DFT results

| compound | system | method | remark | result |
|---|---|---|---|---|
| CH₃CH₂OH* → CH₂CH₂OH* + H* on Ru(0001) at an hfac precoverage of 1.3 nm⁻² | 1.59 nm² cell, hfac: hexafluoroacetylacetonate | harmonic transition-state theory on RPBE//rev-vdW-DF2 | - | log10 of the forward rate constant in s⁻¹ (200 °C) 3.4; log10 of the forward rate constant in s⁻¹ (300 °C) 4.9; log10 of the forward rate constant in s⁻¹ (400 °C) 6.0; log10 of the backward rate constant in s⁻¹ (300 °C, per site at unit coverages) 6.9 |
| formation of cyclo[C(CH₂C)CHCHCHCH]* and H* from cyclo[C(CH₂CH)CHCHCHCH]* on the Ir(100) facet | - | harmonic transition-state theory on r2SCAN+rVV10//rev-vdW-DF2 | the same calculation in rev-vdW-DF2 missed its lab check on barriers | log10 of the forward rate constant in s⁻¹ (200 °C) 7.6; log10 of the forward rate constant in s⁻¹ (300 °C) 8.6; log10 of the forward rate constant in s⁻¹ (400 °C) 9.3; log10 of the backward rate constant in s⁻¹ (300 °C, per site at unit coverages) 5.4 |
| RhCl(PF3)2* dissociation into RhCl(PF3)* and PF3* on O-precovered Rh(111) (10.2 O/nm²) | A = 1.57 nm² | harmonic transition-state theory on optB88-vdW//rev-vdW-DF2 | the same calculation in rev-vdW-DF2 missed its lab check on clean surfaces' barriers; the barrier may be too high, as the path starts above the reactants' lowest state; may be too fast, as any rise to the separated fragments isn't counted | log10 of the forward rate constant in s⁻¹ (200 °C) -0.1; log10 of the forward rate constant in s⁻¹ (300 °C) 2.1; log10 of the forward rate constant in s⁻¹ (400 °C) 3.6; log10 of the reaction probability per collision from the gas (300 °C, if the layer doesn't block it) 0.0 |
| the reaction CH3OH* → CH3* + OH* on Mo(110) precovered with 4.5 N(CH3)2 per nm² | 1.12 nm² cell | harmonic transition-state theory on RPBE//rev-vdW-DF2 | the layer rearranges into a higher form than its reference, and a lower one may exist; only an estimate, as no saddle converged; the reactant is unbound in this method, so this means little | log10 of the forward rate constant in s⁻¹ (200 °C) -0.6; log10 of the forward rate constant in s⁻¹ (300 °C) 1.8; log10 of the forward rate constant in s⁻¹ (400 °C) 3.5 |